Computed values

* amorphous HfO<sub>2</sub> with a surface OH density of 6.7 nm⁻², F atom (bonded to 2 Hf of the surface) of reacted XeF2 (split into Xe (with no bond to the surface) and 2 × F (on Hf)), coverage 0.84 per nm²: r2SCAN+rVV10 (remark: one small patch, and a learned potential made the glass; other products may be lower) d<sub>min</sub>(F_ads–Hf_surf) 2.13 Å, longest F–Hf(surf) bond length 2.28 Å, Δz above the uppermost heavy atom of the adsorbate-free surface -2.5 Å